SrOsRuO6 (P312) by DFT-r2SCAN => density 6.366 g/cm^3, average nearest-neighbor distance 1.986 Å, a 5.280 Å, lattice parameter c 5.131 Å, average distance between Ru and its 6 nearest neighbours 1.970 Å
Al$_{4}$BN$_{5}$ (R3m, No. 160) by DFT-r2SCAN => density 3.277 g/cm^3, average nearest-neighbor distance 1.788 Å, a 3.006 Å, lattice parameter c 36.68 Å, average N-site bond length (first coordination sphere) 1.836 Å
V3Cu2 (I4/mmm) by DFT-r2SCAN => density 7.411 g/cm^3, average nearest-neighbor distance 2.516 Å, average distance between Cu and its 13 nearest neighbours 2.674 Å
CuAgN$_{2}$ (C2/m, No. 12) by DFT-PBEsol => density 7.453 g/cm^3, average nearest-neighbor distance 1.949 Å, a 6.236 Å, length of lattice vector b 2.865 Å, lattice parameter c 5.652 Å, conventional unit cell angle β 118.3 deg
BaHOAt (C2/m, No. 12) by DFT-HSE06 => density 5.133 g/cm^3, average nearest-neighbor distance 1.980 Å, a 12.98 Å, length of lattice vector b 4.685 Å, lattice parameter c 8.196 Å, conventional unit cell angle β 108.9 deg
Ca2ZnO3 (Pnma) by DFT-HSE06 => density 4.248 g/cm^3, average nearest-neighbor distance 2.111 Å, a 7.050 Å, length of lattice vector b 3.268 Å, lattice parameter c 13.13 Å, average Ca-site bond length (first coordination sphere) 2.432 Å
AlY$_{2}$N$_{3}$ (P$\bar{3}$m1, No. 164) by DFT-PBEsol => density 5.556 g/cm^3, average nearest-neighbor distance 2.281 Å, a 3.283 Å, lattice parameter c 7.902 Å, average distance from the Y site to its 6 nearest neighbors 2.370 Å
HfVInC (P-3m1) by DFT-r2SCAN => density 9.516 g/cm^3, average nearest-neighbor distance 2.350 Å, a 3.205 Å, lattice parameter c 13.97 Å, average distance from the Hf site to its 3 nearest neighbors 2.233 Å
GaIrTiBa (F$\bar{4}$3m, No. 216) by DFT-PBEsol (remark: doubtful) => density 9.795 g/cm^3
In$_{4}$Ni (Pm$\bar{3}$m, No. 221) by DFT-r2SCAN => density 7.059 g/cm^3, average nearest-neighbor distance 2.684 Å, a 4.958 Å, average distance from the Ni site to its 6 nearest neighbors 2.479 Å
AlRu$_{4}$Nb$_{3}$ (Cmmm, No. 65) by DFT-r2SCAN => density 9.746 g/cm^3, average nearest-neighbor distance 2.668 Å, a 6.131 Å, length of lattice vector b 12.62 Å, lattice parameter c 3.127 Å, average Nb-site bond length (first coordination sphere) 2.849 Å
Ga$_{8}$P$_{4}$As$_{3}$Sb (P3m1, No. 156) by DFT-r2SCAN => density 4.813 g/cm^3, average nearest-neighbor distance 2.404 Å, a 3.958 Å, lattice parameter c 26.15 Å, average distance from the Ga site to its 4 nearest neighbors 2.435 Å
HAlS$_{2}$ (R3m, No. 160) by DFT-PBEsol => density 2.352 g/cm^3, average nearest-neighbor distance 1.813 Å, a 3.543 Å, lattice parameter c 17.95 Å, average S-site bond length (first coordination sphere) 1.719 Å
K$_{4}$SiGeSb$_{4}$ (I222, No. 23) by DFT-HSE06 => density 3.337 g/cm^3, average nearest-neighbor distance 3.004 Å, a 7.087 Å, length of lattice vector b 7.368 Å, lattice parameter c 14.18 Å, average distance from the Sb site to its 2 nearest neighbors 2.634 Å
ScPO$_{4}$ (P2$_{1}$/c, No. 14) by DFT-r2SCAN => density 4.188 g/cm^3, average nearest-neighbor distance 1.735 Å, a 5.171 Å, length of lattice vector b 4.458 Å, lattice parameter c 5.054 Å, conventional unit cell angle β 107.8 deg; vs lab value: ScPO4 (pretulite, I41/amd): density 3.71 g/cm³ (calculated from X-ray cell)
W2Se3Te (Imm2) by r2SCAN+rVV10 => density 9.198 g/cm^3, average nearest-neighbor distance 2.562 Å, a 3.356 Å, length of lattice vector b 27.16 Å, lattice parameter c 5.800 Å, average distance between Se and its 3 nearest neighbours 2.537 Å
TiHf$_{2}$SiO$_{8}$ (I$\bar{4}$m2, No. 119) by DFT-r2SCAN => density 6.824 g/cm^3, average nearest-neighbor distance 1.778 Å, a 6.651 Å, lattice parameter c 6.172 Å, average distance between Si and its 4 nearest neighbours 1.635 Å, average distance between Ti and its 4 nearest neighbours 1.790 Å
NiPtGe (F-43m) by DFT-r2SCAN => density 12.05 g/cm^3, average nearest-neighbor distance 2.444 Å, a 5.645 Å, average distance from the Ni site to its 4 nearest neighbors 2.444 Å
MoSi$_{2}$C$_{3}$ (I$\bar{4}$m2, No. 119) by DFT-r2SCAN => density 4.627 g/cm^3, average nearest-neighbor distance 1.918 Å, a 3.103 Å, lattice parameter c 14.02 Å, average distance from the Mo site to its 4 nearest neighbors 2.045 Å
GeSiO$_{4}$ (P222$_{1}$, No. 17) by DFT-HSE06 => density 2.877 g/cm^3, average nearest-neighbor distance 1.655 Å, a 5.045 Å, length of lattice vector b 7.528 Å, lattice parameter c 5.006 Å, average distance from the Ge site to its 4 nearest neighbors 1.728 Å
Ag$_{5}$Pt (P$\bar{6}$m2, No. 187) by DFT-r2SCAN => density 12.10 g/cm^3, average nearest-neighbor distance 2.852 Å, a 2.852 Å, lattice parameter c 14.31 Å, shortest interatomic distance involving Pt 2.852 Å
HfTa3P4 (Pm-3m) by DFT-r2SCAN => density 10.66 g/cm^3, average nearest-neighbor distance 2.543 Å, a 5.087 Å, average distance from the Ta site to its 6 nearest neighbors 2.543 Å
Zn$_{5}$CaO$_{6}$ (P31m, No. 157) by DFT-r2SCAN => density 5.095 g/cm^3, average nearest-neighbor distance 1.983 Å, a 5.762 Å, lattice parameter c 5.248 Å, average distance from the Ca site to its 4 nearest neighbors 2.236 Å
Ru$_{4}$V$_{3}$Zr (P4/mmm, No. 123) by DFT-PBEsol => density 9.523 g/cm^3, average nearest-neighbor distance 2.601 Å, a 4.247 Å, lattice parameter c 6.268 Å, average distance from the Zr site to its 8 nearest neighbors 2.722 Å
Al$_{3}$La (R$\bar{3}$m, No. 166) by DFT-r2SCAN => density 4.321 g/cm^3, average nearest-neighbor distance 2.878 Å, a 5.695 Å, lattice parameter c 27.07 Å, shortest interatomic distance involving Al 2.728 Å; vs lab value: Al3La (P63/mmc): density 4.12 g/cm³ (X-ray density)
Zn$_{2}$Hg$_{2}$CaTe$_{5}$ (R3m, No. 160) by DFT-r2SCAN => density 5.901 g/cm^3, average nearest-neighbor distance 2.750 Å, a 4.535 Å, lattice parameter c 57.34 Å, average distance from the Ca site to its 4 nearest neighbors 3.002 Å
Ga$_{2}$BAlN$_{3}$Sb (Pm, No. 6) by DFT-r2SCAN => density 5.464 g/cm^3, average nearest-neighbor distance 1.846 Å, a 5.407 Å, length of lattice vector b 3.309 Å, lattice parameter c 5.794 Å, conventional unit cell angle β 91.26 deg
HfTi2Ag2NiAl3 (Amm2) by DFT-r2SCAN => density 7.152 g/cm^3, average nearest-neighbor distance 2.586 Å, a 3.206 Å, length of lattice vector b 12.62 Å, lattice parameter c 7.223 Å, average distance from the Ag site to its 9 nearest neighbors 2.776 Å
Ni$_{3}$Co$_{3}$Nb$_{2}$ (C222, No. 21) by DFT-r2SCAN => density 9.186 g/cm^3, average nearest-neighbor distance 2.573 Å, a 5.169 Å, length of lattice vector b 7.290 Å, lattice parameter c 5.169 Å, average distance between Co and its 12 nearest neighbours 2.581 Å
AsCd4Cl2Sb (I-4, tetragonal) by DFT-HSE06 => density 4.691 g/cm^3, average nearest-neighbor distance 2.661 Å, a 6.179 Å, lattice parameter c 13.30 Å, average distance from the Cl site to its 4 nearest neighbors 2.854 Å
WZr$_{3}$ (Immm, No. 71) by DFT-r2SCAN => density 8.983 g/cm^3, average nearest-neighbor distance 2.837 Å, a 3.433 Å, length of lattice vector b 4.929 Å, lattice parameter c 9.996 Å, average distance from the Zr site to its 14 nearest neighbors 3.236 Å
AlZnLiSc (F$\bar{4}$3m, No. 216) by DFT-r2SCAN => density 3.741 g/cm^3, average nearest-neighbor distance 2.750 Å, a 6.351 Å, average distance from the Li site to its 8 nearest neighbors 2.750 Å